Crystal; Space group; Case; Method; Result
AuAg (110) surface; Pmma, No. 51; d_slab = 12.2 Å; rev-vdW-DF2; electronic density of states near the Fermi level (within about 0.2 eV) 0.289 states/eV per atom
Hf2Nb2CN2; Imm2; -; HSE06 hybrid DFT; electronic density of states near the Fermi level (within about 0.2 eV) 0.251 states/eV per atom
TaPt (110) surface; Pmma, No. 51; d_slab = 9.5 Å; MS0; electronic density of states near the Fermi level (within about 0.2 eV) 0.923 states/eV per atom
Fe2Ir3Zn (110) surface; P4/mmm, No. 123; d_slab = 3.8 Å; DFT-LDA; "electronic density of states near the Fermi level (within about 0.2 eV) 1.542 states/eV per atom; spin polarization around the Fermi energy 3.33 %; maximum site-projected spin moment 2.277 Bohr magnetons"